Calculated properties

N-on-O substitutional defect near the amorphous SiO₂/amorphous InGaZnO₄ heterointerface, at a depth of 3.0 Å in amorphous InGaZnO₄ from interface 1
functional: HISS
remark: one site in one model; one charge is only metastable; the glass itself may hold the carrier; includes a wider rearrangement of the stack; an unsure charge correction; its depth differs with its charge; the same calculation in HSE06 missed its lab check
thermodynamic charge-state transition energy (+6/+5) measured from the valence band top of amorphous InGaZnO₄: -0.51 eV

V_O + H near the interface of a-Al₂O₃ on a-InGaZnO₄, at a depth of 0.4 Å in amorphous Al₂O₃ from interface 2
functional: TASK
remark: one site in one model; one charge is only metastable; the passivant doesn't stay bonded at the defect; the defect moves or rebonds away from this site; includes a wider rearrangement of the stack; an unsure charge correction; its depth differs with its charge; the same calculation in HSE06 missed its lab check
thermodynamic charge-state transition energy (+3/+2) measured from the valence band top of amorphous InGaZnO₄: 4.56 eV
thermodynamic charge-state transition energy (+3/+1) measured from the valence band top of amorphous InGaZnO₄: 2.69 eV